Calculated properties

the aqueous cleavage of the Si-Si bond of SiH(OH)2-SiH3 (a cluster model of silicon) by NH2O⁻, 3 further explicit waters, etchant at 1 mol/L, associative path by ωB97M-V/C-PCM//B3LYP-D4 (remark: this method missed its lab check; the change with temperature is unreliable) => log₁₀(k_TST/s⁻¹) per bond (80 °C, [etchant] = 1 M) 7.2
aqueous cleavage of the Ge-O bond of Ge(GeH3)3-OH (a cluster model of germanium) by water, associative pathway in pure water, 3 extra explicit H2O by r2SCAN-D4/SMD//B3LYP-D4 (remark: this method missed its lab check; the change with temperature is unreliable) => log10 of the Eyring rate constant per bond (s⁻¹) in pure water at 80 °C -3.2, log10 of the Eyring rate constant per bond (s⁻¹) in pure water at 160 °C -1.7
wet-etch reaction in which aqueous HF₂⁻ breaks the Ge-Ge bond of germanium modeled as a GeH₂(GeH₃)-GeH₃ cluster, 1 explicit waters beyond the reactants, c(etchant) = 1 mol/L, direct, no adduct by ωB97M-V/C-PCM//B3LYP-D4 (remark: this method missed its lab check; the change with temperature is unreliable; a lower path may exist; with so few waters the barrier may be far off; ωB97M-V's barriers for Ge and SiGe are far above those from measured etch rates) => log₁₀(k_TST/s⁻¹) per bond (80 °C, [etchant] = 1 M) -10.1
aqueous Si–N bond cleavage in Si(NH₂)(OH)₂-NHSiH₃ (Si3N4 cluster model) by H2O with the assistance of H₃PO₄, 3 extra explicit H2O, [etchant] = 1 M, associative pathway by ωB97M-V/C-PCM//B3LYP-D4 (remark: this method missed its lab check; the change with temperature is unreliable; another of the molecules may react from a side branch more easily; ωB97M-V's Si-N barriers are far below those from measured etch rates) => log₁₀(k_TST/s⁻¹) per bond (80 °C, [etchant] = 1 M) 8.4